Computed values

Calculations on SiF4/NiSi(010) (Ni/Si-terminated, axis convention b < a < c) with r²SCAN+rVV10//rev-vdW-DF2 (remark: the same calculation in rev-vdW-DF2 missed its lab check) yield a chemisorption or physisorption energy (negative if bound) of -0.27 eV and an E_form (ref. HF(g), SiH4(g), H2(g)) of -5.80 eV. Calculations on Cl on O's site in amorphous InGaZnO4 (cooled at 270 K/ps) (at an O site originally bonded to Ga at 1.84 Å, Zn at 2.05 Å, In at 2.14 Å, Zn at 2.18 Å) with DFT-HSE06 (remark: a learned potential made the glass; not checked against measurements; one site in one model) yield a (-/+) CTL below the CBM of -0.44 eV. Calculations on the initial uptake of methoxo(methyl)bis(methylcyclopentadienyl)hafnium with no inhibitor on H-terminated Si(100)-(2×1) (one H per dimer atom) vs. a-SiO2 (4.1 OH/nm²) (P_prec = 10 Pa) with transition-state theory on ωB97M-V//r²SCAN+rVV10 (no better than guessing on published processes) (remark: r2SCAN+rVV10 missed its lab check on sticking probabilities; first steps on ideal surfaces, not a film's selectivity; one patch of a glass that a learned potential made; the reference surface relaxed to a lower form; the slab has a lower form; this approach missed its lab check on selectivity; uptake on H-terminated Si may be too low) yield an uptake-rate ratio of hydrogen-passivated silicon to SiO2 at 150 °C (log10 scale) of -14.9, an uptake-rate ratio of hydrogen-passivated silicon to SiO2 at 250 °C (log10 scale) of -12.0 and an uptake-rate ratio of hydrogen-passivated silicon to SiO2 at 350 °C (log10 scale) of -10.0. Calculations on cobalt diffusion by exchange with a vacancy in Os in P63/mmc (substituting for Os, as a complex with a vacant Os site) with optB86b-vdW on r²SCAN geometries yield a μ(Co) in the lowest-energy state of 0.0 μ_B. Calculations on Mo on Zn's site in wurtzite ZnO in P63mc (in its lowest form at each charge) with DFT-r2SCAN (remark: not checked against measurements) yield a (2+/3+) CTL above the VBM of 0.30 eV, a pressure coefficient of the (+3/+2) transition level relative to the valence band maximum of -39 meV/GPa and a pressure coefficient of E_C − ε(+3/+2) of 49 meV/GPa. With r²SCAN+rVV10, we obtain for the reaction Si-C + HF → Si-F + H-C of one molecule with one Si-C bond in amorphous SiBCN with 8% H (modelled as Si28B24N54C8H10) (at one 1.9 Å bond picked for a low transition state, with the attacked Si bonded to 3 N and 1 C, and the leaving C to 2 B and 2 Si at angles of 91°, 109° and 118° to the bond, in the product) (remark: the glass is a bond-switching model; the molecule splits at another bond first; the attacked bond doesn't fully break) a distance between the attacked Si and the leaving C of 1.97 Å, a Si···F separation of the attacked centre and the guest molecule's F of 1.71 Å, a separation of the migrating hydrogen from the molecule-derived fluorine of 2.46 Å and an interatomic distance between the departing C and the migrating H of 1.14 Å. Calculations on a tellurium substitutional on oxygen in baddeleyite-type HfO2 (O site surrounded by 3 Hf atoms averaging 2.08 Å away, m_tot(q = 0) = 0 μB, m_tot(q = -1) = 1 μB) with HISS (remark: this method missed its lab check) yield an acceptor ionization energy (-/0) of 6.13 eV and a (-/0) CTL below the CBM of 0.45 eV. With B2GP-PLYP-D3(BJ)//ωB97X-D3(BJ), we obtain for gaseous Ir(PF3) (name: (trifluorophosphine)iridium) (remark: not checked against measurements) a vertical ionization energy of 8.71 eV and an IE_ad of 8.44 eV. Calculations on adsorbed HfCl4 on clean AlN(10-10) (non-dissociative adsorption, θ = 1.08 nm⁻²) with r²SCAN+rVV10 yield an adsorption-induced deformation energy of the surface of 2.45 eV, a deformation energy of the adsorbate of 4.90 eV, an interaction term of the adsorption energy, with adsorbate and surface in their deformed geometries of -12.56 eV, a nonlocal correlation contribution to the adsorption energy (dispersion) of -0.65 eV, an adsorption-induced change in zero-point energy of 0.04 eV and a maximum adsorbate vibrational wavenumber (harmonic approximation) of 351 cm⁻¹. Calculations on the C-C pair (interstitial C) in Ir in Fm-3m (108-site supercell, 4.71 Å apart, sharing no host neighbours, each C beside 6 Ir) with PBEsol on rescaled r²SCAN geometries (remark: not checked against measurements; may not be converged with the k-mesh) yield a binding energy E_b (positive values indicate an attractive interaction) of -0.037 eV. With ωB97M-V/SMD//B3LYP-D4, we obtain for the aqueous cleavage of the Ge-H bond of GeH(GeH3)2-H (a cluster model of germanium) by HF2⁻ with NH4⁺ (1 M pre-complexed etchant, +3 explicit H2O, direct reaction, no adduct formed) (remark: this method missed its lab check; ωB97M-V's barriers for Ge and SiGe are far above those from measured etch rates) a contribution of the gas-phase electronic energy to Δ‡G at T = 25 °C of 117.7 kJ/mol, a continuum solvation correction ΔΔG_solv to the free-energy barrier at 25 °C of -35.1 kJ/mol, a ZPE contribution to ΔG‡ at 25 °C of -1.2 kJ/mol, a thermal contribution to the activation enthalpy (excluding zero-point energy) at 25 °C of 3.3 kJ/mol and an entropic contribution (−TΔS‡) to the Gibbs free energy of activation at 25 °C of 46.7 kJ/mol. With PBE0-D3(BJ)//ωB97X-D3(BJ), we obtain for the gas-phase reaction Hf(CH3CH(CH3)O)4 + SiH3OH → Hf(CH3CH(CH3)O)3(OSiH3) + CH3CH(CH3)OH (second reactant: a molecular model of a lone silanol, in its smallest model; surface modeled: silica) (remark: not checked against measurements) an enthalpy change of the reaction at 298 K of -23.8 kJ/mol.